Calculations on WTiO4 (Pmmm) with r2SCAN yield a unit cell dimension a of 2.859 angstrom, a cell parameter along the b axis of 6.759 angstrom, a lattice parameter c of 6.774 angstrom, a ρ of 7.501 g/cc, an average nearest-neighbour interatomic distance of 1.967 angstrom and a distance from tungsten to the closest atom in its first coordination shell of 1.944 angstrom.
With PBE, we obtain for tau-boride Ti3Co20B6 a unit cell dimension a of 10.48 angstrom. Measurements on it find a = 10.542 Å (Cr23C6 type (tau)).
Calculations on Na3Nd3CoP4 (P63mc, hexagonal) with PBE yield a unit cell dimension a of 9.077 angstrom and a lattice parameter c of 6.976 angstrom.
Calculations on Si2GeO6 (C2) (+0.8% biaxial strain in the (001) plane) with r2SCAN yield a unit cell dimension a of 8.719 angstrom, a cell parameter along the b axis of 4.942 angstrom, a lattice parameter c of 5.480 angstrom, a ρ of 3.162 g/cc, an average nearest-neighbour interatomic distance of 1.631 angstrom and a distance from germanium to the closest atom in its first coordination shell of 1.736 angstrom.
Calculations on Mn4AuNi3O12 (Im-3, cubic) with PBE+U yield a unit cell dimension a of 7.382 angstrom.
Calculations on ordered In0.5Al0.5Sb (R3m, rhombohedral) ((0001)-plane biaxial strain: -0.75%) with PBEsol yield a unit cell dimension a of 4.450 angstrom, a lattice parameter c of 22.07 angstrom, a ρ of 5.071 g/cc, an average nearest-neighbour interatomic distance of 2.700 angstrom, a distance from indium to the closest atom in its first coordination shell of 2.773 angstrom and a d_max from In to its first coordination shell of 2.817 angstrom.
Calculations on TiSi2O6 (C2) with PBEsol yield a unit cell dimension a of 9.401 angstrom, a cell parameter along the b axis of 4.943 angstrom, a lattice parameter c of 5.670 angstrom, a ρ of 2.522 g/cc, an average nearest-neighbour interatomic distance of 1.654 angstrom and a β angle of the conventional unit cell of 91.39 degrees.
Calculations on TaWSSe3 (P3m1) (+1.5% biaxial strain in the (0001) plane) with PBE+D3(BJ) yield a unit cell dimension a of 3.366 angstrom, a lattice parameter c of 12.48 angstrom, a ρ of 8.594 g/cc, an average nearest-neighbour interatomic distance of 2.533 angstrom, a distance from tungsten to the closest atom in its first coordination shell of 2.446 angstrom and a d_max from W to its first coordination shell of 2.561 angstrom.